Computed values

Formula, Symmetry, System, Method, Ionization potential [eV], observed
ZnIn2GeN4, Pmn21, (010) surface, DFT (r2SCAN), 5.22, -
Bi2MgTe4, R-3m, (0001) surface, r2SCAN+rVV10, 5.42, -
Sr2MgWO6, P21/c, (11-3) surface, DFT (r2SCAN), 6.02, -
rhombohedral CuScO2, -, (01-12) facet, DFT (r2SCAN), 4.75, -
YSbSe3, P21/m, (001) facet, r2SCAN+rVV10, 5.83, -
Ge3As2Te6, R-3m, (0001) surface, r2SCAN+D4, 4.56, -
Ag2GeS3, Cmc21, (100) facet, DFT (r2SCAN), 5.90, -
NiGeTeO6, P42nm, (110) surface, r2SCAN+U, 7.25, -
BiScO4, P2/c, (101) facet, DFT (r2SCAN), 6.02, -
1T-PtSe2, P-3m1, (0001) facet, r2SCAN+rVV10, 5.15, -
Na6MgO4, P63mc, (10-10) facet, r2SCAN+rVV10, 3.03, -
2H-WSe2, P63/mmc, (0001) surface, r2SCAN+D4, 5.20, "ionisation energy = 5.3 eV ((0001) face, photoemission)"
Cd2Ta2O7, C2/m, (010) surface, DFT (r2SCAN), 6.94, -
layered perovskite Rb2MgF4, -, (001) facet, r2SCAN+U+rVV10, 6.32, -
Bi6MoO12, R-3, (14-50) facet, DFT (r2SCAN), 4.78, -
LaLuSe3, Cmcm, (011) facet, r2SCAN+rVV10, 5.93, -
HgSiF6, R-3, (01-12) facet, r2SCAN+rVV10, 9.78, -
CdIn4As4Se, R3m, (11-20) facet, r2SCAN+rVV10, 5.22, -
Bi2O2Te, I4/mmm, (112) surface, r2SCAN+rVV10, 4.75, -
PtGeS, Pca21, (010) facet, DFT (r2SCAN), 5.85, -
Ruddlesden-Popper Ba2ZrO4, I4/mmm, (001) facet, r2SCAN+rVV10, 3.97, -
Tl2SiSe3, P-1, (010) surface, DFT (r2SCAN), 5.02, -
La3BeInS7, P63, (10-10) facet, DFT (r2SCAN), 5.35, -
CaWO4, P2/c, (010) facet, DFT (r2SCAN), 7.73, -
Sr2ZnSi2O7, P-421m, (101) facet, DFT (r2SCAN), 5.58, -
CdIn2GeAs4, I-42m, (102) facet, DFT (r2SCAN), 5.08, -
Ba2Lu(BO3)2Cl, P21/m, (001) surface, r2SCAN+rVV10, 4.82, -
Ag2SiTe2Se, Cmc21, (100) surface, r2SCAN+rVV10, 5.24, -
TiTaSbO6, P-1, (001) facet, DFT (r2SCAN), 6.25, -
Mg2Mn3O8, P63mc, (10-10) facet, DFT (r2SCAN), 6.67, -
YGaN2, Pna21, (100) surface, DFT (r2SCAN), 3.57, -
ordered Na2Se0.5S0.5, P4/mmm, (101) facet, r2SCAN+rVV10, 4.17, -